formula & symmetry & functional & result \\
\hline
gamma-bismuth pyrostannate & - & DFT-HSE06 & theoretical smallest direct gap 4.224 eV; median ħω of optical transitions 7.427 eV \\
Sn$_{3}$Mg$_{2}$SeTe$_{4}$ & R3m, rhombohedral & DFT-PBEsol & heat of formation -0.52 eV per atom \\
Ir5NiCu4 & P3m1 & DFT-HSE06 & heat of formation 0.14 eV per atom \\
ZnPd$_{2}$Ag & Fm$\bar{3}$m, cubic & DFT-r2SCAN & V/N 15.0 Å³ per atom \\